crystal; system; functional; remark; bond length d(Ir-H) [angstrom]; bond length d(Ir-O) [angstrom]; minimum bond distance r_min(Ir–Ir) [angstrom]; maximum Ir–Ir bond length [angstrom]
0.25 ML O(fcc)/Ir(111)-(2×2); "surface Ir atom (bonded to H, O and 9 Ir; 1.2 Å below the adsorbate-free surface's top heavy atom; one of 2 alike) beside reacted SiH4 (split into SiH2 (on Ir and O) and 2 × H (on Ir)), surface concentration Γ = 0.98 nm⁻²"; r²SCAN+rVV10; other products may be lower; 1.87; 2.05; 2.66; 2.79